Crystal & Symmetry & Theory & Result \\
\hline
Rb$_{2}$AgHgCl$_{6}$ & P2$_{1}$/c & r2SCAN+rVV10 & n(Cl 3p) per atom summed over filled states 5.6; occupied Cl 3p band center relative to the valence band maximum -2.25 eV \\
Ni$_{2}$Si & Cmcm & r²SCAN & n(Ni 3d) per atom summed over filled states 8.9; E$_{F}$-referenced center of mass of the occupied Ni 3d partial DOS -2.34 eV; n(Si 3p) per atom summed over filled states 3.0; E$_{F}$-referenced center of mass of the occupied Si 3p partial DOS -5.14 eV \\
U$_{2}$Ta$_{3}$Ge$_{4}$ & Pnma & r²SCAN & n(U 6d) per atom summed over filled states 2.9; E$_{F}$-referenced center of mass of the occupied U 6d partial DOS -2.96 eV; n(U 5f) per atom summed over filled states 2.9; E$_{F}$-referenced center of mass of the occupied U 5f partial DOS -0.61 eV; n(Ta 5d) per atom summed over filled states 4.0; E$_{F}$-referenced center of mass of the occupied Ta 5d partial DOS -2.26 eV \\
BaPdSn$_{6}$ & P4/mmm & r²SCAN & n(Ba 5p) per atom summed over filled states 6.0; E$_{F}$-referenced center of mass of the occupied Ba 5p partial DOS -14.53 eV; n(Pd 4d) per atom summed over filled states 9.3; E$_{F}$-referenced center of mass of the occupied Pd 4d partial DOS -3.47 eV; n(Sn 5s) per atom summed over filled states 1.6; E$_{F}$-referenced center of mass of the occupied Sn 5s partial DOS -6.93 eV \\
RbKGe2Br6 & C2/c & r2SCAN+rVV10 & n(Ge 4p) per atom summed over filled states 1.8; n(Br 4p) per atom summed over filled states 5.4; occupied Br 4p band center relative to the valence band maximum -2.03 eV \\
Ba$_{8}$In$_{3}$Ga$_{2}$ & Cmmm & r²SCAN & n(Ga 4s) per atom summed over filled states 1.7; E$_{F}$-referenced center of mass of the occupied Ga 4s partial DOS -5.31 eV; n(Ga 4p) per atom summed over filled states 3.3; E$_{F}$-referenced center of mass of the occupied Ga 4p partial DOS -0.64 eV \\
MgV$_{6}$O$_{14}$(OH)$_{2}$·2H$_{2}$O & P1 & r2SCAN+U & n(V 3d) per atom summed over filled states 2.9; occupied V 3d band center relative to the valence band maximum -4.44 eV; n(O 2p) per atom summed over filled states 4.8; occupied O 2p band center relative to the valence band maximum -4.07 eV; n(H 1s) per atom summed over filled states 0.3; occupied H 1s band center relative to the valence band maximum -7.88 eV \\
BaCu$_{5}$Ga$_{2}$ & Immm & r²SCAN & n(Ba 5p) per atom summed over filled states 5.9; E$_{F}$-referenced center of mass of the occupied Ba 5p partial DOS -13.11 eV; n(Cu 3d) per atom summed over filled states 9.8; E$_{F}$-referenced center of mass of the occupied Cu 3d partial DOS -2.95 eV; n(Ga 4s) per atom summed over filled states 1.5; E$_{F}$-referenced center of mass of the occupied Ga 4s partial DOS -6.29 eV \\
cesium-intercalated graphite (CsC$_{8}$) & P6$_{2}$22 & r²SCAN & n(Cs 5p) per atom summed over filled states 6.0; E$_{F}$-referenced center of mass of the occupied Cs 5p partial DOS -11.01 eV; n(C 2p) per atom summed over filled states 2.9; E$_{F}$-referenced center of mass of the occupied C 2p partial DOS -7.92 eV \\
Ba2V4Te3O18 & C2/c & r²SCAN & n(Te 5p) per atom summed over filled states 1.8; occupied Te 5p band center relative to the valence band maximum -4.30 eV; n(O 2p) per atom summed over filled states 4.9; occupied O 2p band center relative to the valence band maximum -2.28 eV \\
Y3Mn2Ni7 & R-3m & r²SCAN & n(Y 4d) per atom summed over filled states 2.3; E$_{F}$-referenced center of mass of the occupied Y 4d partial DOS -2.47 eV; n(Mn 3d) per atom summed over filled states 5.7; E$_{F}$-referenced center of mass of the occupied Mn 3d partial DOS -2.78 eV; n(Ni 3d) per atom summed over filled states 8.8; E$_{F}$-referenced center of mass of the occupied Ni 3d partial DOS -1.95 eV \\
K$_{2}$SnTeSe$_{2}$ & P$\bar{1}$ & r2SCAN+rVV10 & n(K 3p) per atom summed over filled states 6.0; occupied K 3p band center relative to the valence band maximum -13.32 eV; n(Sn 5s) per atom summed over filled states 1.3; occupied Sn 5s band center relative to the valence band maximum -7.58 eV; n(Sn 5p) per atom summed over filled states 2.2; n(Te 5s) per atom summed over filled states 1.8 \\